compound & symmetry & system & method & density of states within about 0.4 eV of the Fermi energy [states/eV per atom] \\
\hline
Pd2In3 & P-3m1 & Sn substituting for Pd, 16.7% Sn & DFT (r2SCAN) & 0.345 \\